InGaZnO₄ (space group P2/m, no. 10), F_O center, Ga and Zn ordered in rows, charge +1, on the O site with 1 Zn at 1.98 Å and 3 In at 2.15 to 2.17 Å, atom: Zn with 4 O at 1.94 to 2.15 Å and 1 F at 2.15 Å, 2.2 Å from the defect by r2SCAN ΔSCF (remark: such values missed their lab check, which had only other elements) => Zn 2p core-level shift relative to the perfect crystal 0.57 eV, initial-state contribution to the Zn 2p core-level shift relative to the perfect crystal 0.50 eV, core-hole screening component of the zinc 2p XPS chemical shift vs. the defect-free crystal 0.07 eV